- 4H-silicon carbide, Ga–vacancy defect pair (Ga<sub>Si</sub>–V<sub>Si</sub>), on the hexagonal site of Si and the hexagonal site of Si, net spin 2 μB at charge -1 and 3 μB at charge -2: r²SCAN (remark: the same atoms are lower as another defect; the spin is unsure; may be a broken-symmetry spin state; the pair isn't bound at some charges; such values missed their lab check) emission FWHM at 0 K for electron capture in charge state -1 0.31 eV, emission FWHM at 0 K for hole capture in charge state -2 0.31 eV
- β-gallium oxide [C2/m], N–H defect pair (N<sub>O</sub>–H<sub>i</sub>), on the O site with 3 Ga neighbours at a mean 1.87 Å, net spin 1 μB at charge +1 and 0 μB at charge 0, in a metastable form at charge 0: DD-r2SCAN (remark: one charge is never the lowest (negative U); such values missed their lab check) emission FWHM at 0 K for electron capture in charge state +1 0.58 eV